DFT results

LuAsSe (Pnma) | r²SCAN | elastic constant (C11): 150 GPa | elastic constant (C12): 41.4 GPa | elastic constant (C13): 41.3 GPa | elastic constant (C22): 165 GPa | elastic constant (C23): 57.5 GPa | elastic constant (C33): 156 GPa
monoclinic GeSeF (C2/m) | r²SCAN+rVV10 | elastic constant (C46): -3.7 GPa